Calculated properties

GeH2(OH)2 → GeH2(OH) + OH (gas phase); ωB97M-V//ωB97X-D3(BJ) (remark: not checked against measurements); dissociation energy at 0 K 4.41 eV
clean Cu(100) single-crystal surface, ordered monolayer of the phosphonic acid C11H25O3P (R-PO(OH)2 → RPO3H* + ½ H2, R = undecyl); optB88-vdW on rev-vdW-DF2 geometries (remark: not checked against measurements; a small difference, which magnifies errors; at one density or more, a proton has passed between the heads, so the equation gives their average form); reaction energy ΔEr per molecule inserted into the monolayer (from 4.51 to 5.26 molecules/nm², negative if downhill) -2.9 eV
vacuum-separated ZrO2 (112) slab containing 8 cation planes and constructed from the tetragonal structure (space group P42/nmc), hkl for a 3.6 × 3.6 × 5.2 Å cell, ε_biax = +1.5%, bare; LDA on r²SCAN+rVV10 geometries (remark: not checked against measurements; it may have no barrier to the lower form; only metastable); surface formation energy (mean of both faces, relative to the equally strained crystal) 1.82 J m-2; excess energy over the strain-free bulk monoclinic polymorph (P21/c) 627.3 meV per cation; size of the vacuum-level shift from one face to the other 0.00 eV
β-Si3N4, point defect Ti_i, charge 0, spin 1, about Ci symmetry, nucleus: Si with 4 N at 1.73 to 1.74 Å, 3.47 Å from the atom with the most spin, mean of 2 alike, the lower in isotropic coupling's size of 2 such; DD-PBE0 on HSE06 geometries (remark: this charge is never the stable one); Voronoi spin population of the atom 0.001 electrons
bare MgO(100), Al atom (bonded to 3 C, and to O of the surface) of intact adsorbed AlMe3, coverage 0.71 per nm²; PBEsol ΔSCF on r²SCAN+rVV10 geometries (remark: not checked against measurements); aluminum 2p3/2 core-electron binding energy shift (ΔCEBE) from Al bonded to 3 C in an isolated Al(CH₃)₃ molecule -2.51 eV
Zr(MeCp) adsorbed on Si-terminated ZrSi2(021) (axes c < a < b); optB88-vdW//rev-vdW-DF2 (remark: the same calculation in rev-vdW-DF2 missed its lab check); E_f [reference phases: Zr(s), CH4(g), H2(g)] 3.12 eV
gaseous diethylselenium (SeEt2), Se atom (bonded to 2 C), isolated molecule; r²SCAN ΔSCF on r²SCAN+rVV10 geometries (remark: its lab check passed, but lacked some of these elements); Se 3d5/2 binding energy shift relative to Se bonded to 2 H in gas-phase H2Se -1.71 eV; Se 3d5/2 CLS in the initial-state approximation, relative to Se bonded to 2 H in an isolated H2Se molecule -0.80 eV; core-hole screening part of the Se 3d5/2 CLS relative to Se coordinated to 2 H in an isolated H2Se molecule -0.91 eV
F on O's site in amorphous In-Zn oxide (In:Zn = 1:3), at an O site originally bonded to Zn at 1.98 Å, Zn at 2.03 Å, Zn at 2.04 Å, In at 2.06 Å; r²SCAN (remark: a learned potential made the glass; not checked against measurements; one site in one model); ΔE for filling V_O with ½F2 (q = 0 → +1, EF = E_CBM, negative if favorable) -4.94 eV; ΔE for filling V_O with ½F2 (q = +2 → +1, EF = E_CBM, negative if favorable) -3.90 eV
homogeneous gas reaction in which RhCl(CO) oxidatively adds CH3CH2I to afford Rh(C2H5)ClI(CO); r²SCAN-D4//ωB97X-D3(BJ) (remark: the same calculation in ωB97M-V missed its lab check on activation energies; backside and radical paths weren't searched); activation enthalpy at 298 K relative to the separated reactants on the triplet surface -4.7 kJ mol⁻¹
zinc-blende GaAs (F-43m), B migration by the interstitial mechanism, path: the lowest for long-range travel, charge +1; HSE06; migration barrier 0.80 eV
pair of neutral Rh and Os atoms in vacuum, lowest electronic state found, relative to the separated-atom limit; scalar-relativistic Hartree-Fock (remark: not checked against measurements; lacks spin-orbit coupling, which matters here); interaction energy at a separation of 1.1 Å 147.4 eV; interaction energy at a separation of 1.2 Å 89.86 eV; interaction energy at a separation of 1.3 Å 54.91 eV; interaction energy at a separation of 1.4 Å 33.80 eV; interaction energy at a separation of 1.5 Å 21.24 eV; interaction energy at a separation of 1.6 Å 13.96 eV
Si(100)-(2×1):H with H–Si–Si–H dimers, C atom (in C2H6In; bonded to 3 H and In; one of 2 alike) of the adsorbed product of the step Si-H* + InMe3 → Si-InMe2* + CH4, coverage 0.85 × 10¹⁴ cm⁻²; r²SCAN+rVV10 (remark: the product may have lower forms); d_C-H 1.09 Å; d_C-In 2.16 Å; vertical distance above the highest heavy atom of the adsorbate-free surface 3.9 Å
gas-phase dissociative electron attachment e⁻ + AlH2(NEtMe) → AlH2 + NEtMe⁻; r²SCAN-D4//ωB97X-D3(BJ) (remark: not checked against measurements); thermodynamic threshold energy at 0 K 3.23 eV
NiCl2(10-14), ligand transfer Cl* + HCOOH → HCOO* + HCl, which hands HCOO to a top Ni atom (originally bonded to 5 Cl), in-plane supercell area: 1.44 nm2; rev-vdW-DF2//r²SCAN+rVV10 (remark: r2SCAN+rVV10 missed its lab check on barriers; a lower path may exist); intrinsic activation energy (relative to the adsorbed reactant) 1.15 eV; transition-state energy vs. reactants at infinite separation 0.32 eV; barrier for the reverse step, starting from the adsorbed products 0.02 eV; overall barrier including desorption (largest rise from any state to a later one) 1.32 eV
Mo(111) with adsorbed BI3; RPBE//rev-vdW-DF2 (remark: the same calculation in rev-vdW-DF2 missed its lab check); adsorption energy ΔE_ads (exothermic negative) -0.92 eV; formation energy E_f with respect to gaseous HI, BH3 and H2 -2.39 eV
α-quartz SiO2(0001) with 9.7 geminal silanols per nm², etch step (*O)2SiF2 + CH2F2(g) → (*O)SiF3 + *OCH2F (CH2F2 breaking the Si-O back bond), 1.44 nm² cell; r²SCAN+rVV10 (remark: charges from the smooth valence density); combined Bader charge at the saddle point of the atoms originally in the gas phase -0.12 e; summed Bader partial charge of the atoms supplied by the gas (after reaction, before product desorption) -0.26 e
clean (110) facet of W, reaction Hf(NMe2)4 → C8H23HfN4* + H* (by C-H scission; Hf(NMe2)4 = tetrakis(dimethylamido)hafnium) at a full inhibitor layer of butylamine (bound by BuNH2 → C4H10N* + ½ H2; 6.1 per nm²), surface cell area 1.48 nm², p = 10 Pa; transition-state theory on optB88-vdW//r²SCAN+rVV10 (remark: not checked against measurements; from a constrained structure, not a true saddle; the final products' energy is unknown; the inhibitors move aside, over an unknown barrier; with estimated vibrations); log10(r_net / s⁻¹) per site at 150 °C, competing reactions neglected -82.3; log10(r_net / s⁻¹) per site at 250 °C, competing reactions neglected -67.9; log10(r_net / s⁻¹) per site at 350 °C, competing reactions neglected -58.1
Ta in place of one W atom 5.1 Å below the Si-terminated tetragonal WSi2(112) surface; r²SCAN+rVV10 on rescaled rev-vdW-DF2 geometries (remark: the same calculation in rev-vdW-DF2 missed its lab check on pure metals); formation energy of substitutional Ta on the W site (referenced to the elemental solids) -0.04 eV
wurtzite AlN with Zn on 33.3% of the cation sites and Ta on 16.7% of the cation sites, stress-free, one quasi-random Al24Zn16Ta8N48 cell; PBEsol (remark: not checked against measurements); a-axis length 3.230 Å; lattice constant c 5.053 Å
amorphous HfO2 with 6.7 OH per nm², H2 adsorbed on a full inhibitor layer of ethanol (bound by EtOH + OH* → C2H5O* + H2O; 5.9 per nm²), 1.19 nm² cell, gas at 10 Pa; transition-state theory on HSE06-D3(BJ)//r²SCAN+rVV10 (remark: r2SCAN+rVV10 missed its lab check on layers' densities and losses; one patch of a glass that a learned potential made; the reference surface relaxed to a lower form); log10 θ_mol,eq (fractional, non-reactive) at 250 °C -8.5
Al at the (10-11)[1-210] symmetric tilt grain boundary in hcp Ru, one solute atom per 0.66 nm²; RPBE (remark: only its sign in r2SCAN was checked against measurements); Rice-Wang embrittlement energy per solute atom, signed negative for embrittlers and positive for cohesion enhancers, solute at its lowest-energy site on either fracture surface -0.53 eV
hexagonal La2O3 (P-3m1), interstitial Ta, with the pure elements as reservoirs; r²SCAN with HSE06 band edges (remark: a lower state may be missing; an unsure finite-size correction; not checked against measurements); formation energy for EF in the middle of the band gap 0.73 eV; ground-state defect charge for EF − EV = Eg/2 5 e
electron ionization of gaseous RhF(CO)3 with neutral loss of RhF(CO)2 to leave CO⁺ and 2 free electrons; ωB97M-V//ωB97X-D3(BJ) (remark: not checked against measurements); thermodynamic threshold energy at 0 K 15.41 eV
the reaction Ta(NH2)F2* → Ta(HF)(NH)F* on N-terminated ε-TaN(10-11); rev-vdW-DF2; breaking N-H bond distance at the TS 1.48 Å; F···H distance in the TS geometry (bond making) 1.07 Å; imaginary frequency of the transition state (magnitude, rigid slab) 405 cm-1; net adsorbate charge at the transition state from Bader analysis 0.22 e; ΔE_ZPE‡ for the forward reaction -0.15 eV
gaseous PO2I⁺, doublet, cation of: iododioxophosphorus; ωB97X-D3(BJ); ZPE 0.238 eV
reaction [Ga(OH)3–OSi(OH)3]⁻(aq) + H3PO4(aq) (Ga–O cleavage, Ga silicate cluster model), extra explicit waters: 3, etchant: 1 M, path: new group binds to the metal first; ωB97M-V/SMD//B3LYP-D4 (remark: this method missed its lab check; the metal has fewer neighbors than in many solids, so may react far more easily than its film; the metal may hold too few waters; ωB97M-V's barriers on metals are below measured ones; forms with a further bridge, which can be much lower, were left out); largest free energy barrier at 25 °C measured from the reactants or any preceding minimum 31.0 kJ mol⁻¹; log10(k_Eyring/s⁻¹) per bond at 25 °C with 1 mol/L etchant 7.4
exit-channel complex of the gas-phase HfCl4 + SiH2Cl2 → Hf(SiHCl2)Cl3 + HCl silylation, spin multiplicity 1; r²SCAN-D4//ωB97X-D3(BJ) (remark: not checked against measurements); relative enthalpy at 298 K (vs. separated reactants) 166.1 kJ mol⁻¹
amorphous In-Zn oxide (In:Zn = 1:2), H atom (neighbours Zn at 1.64 Å (which has 3 O), Zn at 1.73 Å (3 O); nearest O at 2.65 and 2.77 Å) at an O vacancy holding one H (charge 0; as H on metal; the missing O was bonded to 1 In and 3 Zn; nearest metals Zn at 2.0 Å, Zn at 2.2 Å, Zn at 2.3 Å, In at 2.4 Å and Zn at 2.7 Å); LAK on r²SCAN geometries (remark: a learned potential made the glass; it may ionize in a larger cell; this form is never the stable one in HSE06); l = 0 component of the spin population in the atom's PAW augmentation sphere 0.007 electrons
amorphous Ga2O3, Ga atom (neighbours O at 1.81, 1.87, 1.97 and 2.17 Å; nearest metal Ga at 2.98 Å; 1.86 Å from the defect) at an O vacancy (charge +1; the missing O was bonded to 3 Ga; nearest metals Ga at 1.7 Å, Ga at 1.9 Å, Ga at 2.5 Å, Ga at 3.0 Å and Ga at 3.5 Å); HSE06 on r²SCAN geometries (remark: a learned potential made the glass; this form is never the stable one in HSE06); l = 0 component of the spin population in the atom's PAW augmentation sphere 0.034 electrons; spin-up minus spin-down p occupancy of the atom's PAW sphere 0.061 electrons; nd↑ − nd↓ in the atom's PAW sphere 0.014 electrons
gaseous MgH(OEt), name: ethoxohydridomagnesium; PBE0-D3(BJ)//ωB97X-D3(BJ) (remark: not checked against measurements); IP_vert 9.26 eV; adiabatic ionisation potential (AIP) 8.77 eV; adiabatic electron affinity EA_ad 0.35 eV; first VDE of the corresponding monoanion 0.90 eV
electron-impact polar dissociation of YCl gas to Cl⁻ + Y⁺; PBE0-D3(BJ)//ωB97X-D3(BJ) (remark: not checked against measurements; a ground state's spin is unsure); thermodynamic threshold energy at 0 K 7.85 eV
amorphous In-Ga-Zn oxide (In:Ga:Zn = 2:1:1), Zn atom (bonded to 4 O at 1.87 to 2.12 Å), defect-free, quenched sample 7; HSE06 on r²SCAN geometries (remark: such values missed their lab check; a learned potential made the glass); ⁶⁷Zn C_Q -34.1 MHz